non-crystalline SiO<sub>2</sub> with 4.1 surface OH groups per square nanometer, reaction [C2H3O2]* + Ru(cymene)(chd) → [C2H3O2]Ru(cymene)* + chd (Ru(cymene)(chd) = (1,3-cyclohexadiene)(p-cymene)ruthenium) at a full inhibitor layer of acetic acid (bound by AcOH + OH* → C2H3O2* + H2O; 3.4 per nm²), A = 1.45 nm², P = 10 Pa / transition-state theory on optB88-vdW//r2SCAN+rVV10 (remark: not checked against measurements; from a constrained structure, not a true saddle; one patch of a glass that a learned potential made; the products lie above the transition state; the slab has a lower form; with estimated vibrations) / log10 of the net rate per site in s⁻¹, ignoring competing reactions (150 °C) -27.1 / log10 of the net rate per site in s⁻¹, ignoring competing reactions (250 °C) -22.0 / log10 of the net rate per site in s⁻¹, ignoring competing reactions (350 °C) -18.5
amorphous HfO2 with 6.7 OH per nm², reaction [C2H3O2]* + HfCp2Me2 → Me* + [C2H3O2]Hf(C5H5)2Me* (HfCp2Me2 = bis(cyclopentadienyl)dimethylhafnium) at a full inhibitor layer of acetic acid (bound by AcOH + OH* → C2H3O2* + H2O; 6.7 per nm²), less one molecule per cell,, 1.19 nm² cell, gas at 10 Pa / transition-state theory on ωB97M-V//r2SCAN+rVV10 (remark: not checked against measurements; an unconfirmed saddle; one patch of a glass that a learned potential made; the product can fall back, so it assumes a further step that takes 1 s; with estimated vibrations) / log10 of the net rate per site in s⁻¹, ignoring competing reactions (150 °C) -20.1 / log10 of the net rate per site in s⁻¹, ignoring competing reactions (250 °C) -19.2 / log10 of the net rate per site in s⁻¹, ignoring competing reactions (350 °C) -18.6
bare Ru(0001), reaction RuO4 → RuO3* + O* at a full inhibitor layer of hexafluoroacetylacetone (enol) (bound by Hhfac → C5HO2F6* + ½ H2; 2.5 per nm²), less one molecule per cell,, 1.57 nm² cell, gas at 10 Pa / transition-state theory on r2SCAN+rVV10 (remark: not checked against measurements; from a constrained structure, not a true saddle; the inhibitors move aside, over an unknown barrier; with estimated vibrations) / log10 of the net rate per site in s⁻¹, ignoring competing reactions (150 °C) 4.3 / log10 of the net rate per site in s⁻¹, ignoring competing reactions (250 °C) 4.2 / log10 of the net rate per site in s⁻¹, ignoring competing reactions (350 °C) 4.0
amorphous Si<sub>3</sub>N<sub>4</sub> with 4.3×10¹⁴ cm⁻² NH<sub>2</sub> and 4.3×10¹⁴ cm⁻² NH, reaction [C4H11N]* + MoCl5 → [C4H11N]·MoCl5 at a full inhibitor layer of butylamine (bound by BuNH2 → C4H11N*; 1.7 per nm²), A = 1.16 nm², P = 10 Pa / transition-state theory on HSE06-D3(BJ)//r2SCAN+rVV10 (remark: not checked against measurements; an unconfirmed saddle; its edge-sharing tetrahedra may be unusually reactive; its electronic state is in doubt; one patch of a glass that a learned potential made; the slab has a lower form; with estimated vibrations) / log10 of the net rate per site in s⁻¹, ignoring competing reactions (250 °C) -5.3 / log10 of the net rate per site in s⁻¹, ignoring competing reactions (400 °C) -1.2 / log10 of the net rate per site in s⁻¹, ignoring competing reactions (550 °C) 1.4
amorphous Al2O3 with 7.2 OH per nm², reaction PhSH → SPh* + H* (by S-H scission; PhSH = benzenethiol), 1.11 nm² cell, gas at 10 Pa / transition-state theory on ωB97M-V//r2SCAN+rVV10 (remark: r2SCAN+rVV10 missed its lab check on sticking probabilities; one patch of a glass that a learned potential made; the product can fall back, so it assumes a further step that takes 1 s; the slab has a lower form; with estimated vibrations) / log10 of the net rate per site in s⁻¹, ignoring competing reactions (150 °C) -4.4 / log10 of the net rate per site in s⁻¹, ignoring competing reactions (250 °C) -6.5 / log10 of the net rate per site in s⁻¹, ignoring competing reactions (350 °C) -7.9 / log10 of the net rate per site in s⁻¹, ignoring competing reactions (450 °C) -8.9
bare W(110) slab, reaction [C3H9O3Si]* + Hf(NMe2)4 → NMe2* + [C3H9O3Si]Hf(NMe2)3* (Hf(NMe2)4 = tetrakis(dimethylamido)hafnium) at a full inhibitor layer of trimethoxy(phenyl)silane (bound by SiPh(OMe)3 → SiC9H13O3* + ½ H2; 1.3 per nm²), A = 1.48 nm², P = 10 Pa / transition-state theory on r2SCAN+rVV10 (remark: not checked against measurements; from a constrained structure, not a true saddle; the product can fall back, so it assumes a further step that takes 1 s; with estimated vibrations) / log10 of the net rate per site in s⁻¹, ignoring competing reactions (150 °C) -6.9 / log10 of the net rate per site in s⁻¹, ignoring competing reactions (250 °C) -6.9 / log10 of the net rate per site in s⁻¹, ignoring competing reactions (350 °C) -7.6
pristine TiN(100), reaction [C5H7O2]* + Mo(NMe2)4 → NMe2* + [C5H7O2]Mo(NMe2)3* (Mo(NMe2)4 = tetrakis(dimethylamido)molybdenum) at a full inhibitor layer of acetylacetone (enol) (bound by Hacac → C5H7O2* + ½ H2; 3.4 per nm²), A = 1.78 nm², P = 10 Pa / transition-state theory on rev-vdW-DF2//r2SCAN+rVV10 (remark: not checked against measurements; a structure isn't fully relaxed; from a constrained structure, not a true saddle; its electronic state is in doubt; the final products' energy is unknown; with estimated vibrations) / log10 of the net rate per site in s⁻¹, ignoring competing reactions (150 °C) -54.7 / log10 of the net rate per site in s⁻¹, ignoring competing reactions (250 °C) -45.5 / log10 of the net rate per site in s⁻¹, ignoring competing reactions (350 °C) -39.3
bare Cu(111) slab, reaction CoCp2 → Co(C5H5)* + C5H5* (CoCp2 = bis(cyclopentadienyl)cobalt) at a full inhibitor layer of butanethiol (bound by BuSH → C4H9S* + ½ H2; 6.1 per nm²), A = 1.48 nm², P = 10 Pa / transition-state theory on rev-vdW-DF2//r2SCAN+rVV10 (remark: not checked against measurements; a surface atom is drawn up, over an unknown barrier; from a constrained structure, not a true saddle; the final products' energy is unknown; with estimated vibrations) / log10 of the net rate per site in s⁻¹, ignoring competing reactions (150 °C) -35.3 / log10 of the net rate per site in s⁻¹, ignoring competing reactions (250 °C) -28.6 / log10 of the net rate per site in s⁻¹, ignoring competing reactions (350 °C) -23.9